DFT results

| Formula | Case | Theory | Remark | Zero-point correction to the reaction energy (from the separated reactants to the product) [eV] |
|---|---|---|---|---|
| clean Si(001)-2×1 with rebonded SB steps | reaction GeCl2(g) → GeCl2* (addition to dangling bonds; the Ge atom bridges the two sites) at two neighbouring rebonded atoms at a step's foot (bare Si and bare Si), 4.73 nm² cell | r²SCAN+rVV10 | a structure isn't fully relaxed; the steps were kept buckled, though a level form with spins is lower in some methods | 0.06 |